DFT results

We ran r2SCAN+rVV10 shifted to the HSE06 gap on monoclinic C₁₂H₇Cl₂NO₆ in Pc and found that its calculated absorption onset relative to the band gap is 0.07 eV, its lowest photon energy with direct absorption coefficient α_dir ≥ 10 μm⁻¹ is 3.48 eV, its coefficient of direct absorption for 589 nm light is 0.00 per μm and its theoretical maximum power conversion efficiency of a 0.5 μm thick solar cell from direct absorption is 9.4 %.

We ran r2SCAN+rVV10 on trigonal RbNaTcBr₆ in P3̄1c and found that its magnetic moment per atom is 0.00 μ_B/atom.

When Rb3As5O9 in P31m is calculated with r²SCAN, the effective mass of electrons is 0.66 m_e.

When hexagonal CaYMg₁₄ in P6̄m2 is calculated with r²SCAN, the Mg–Mg nearest-neighbor distance is 3.17 Å, the minimum Y–Mg interatomic distance is 3.23 Å and the minimum Ca–Mg interatomic distance is 3.27 Å.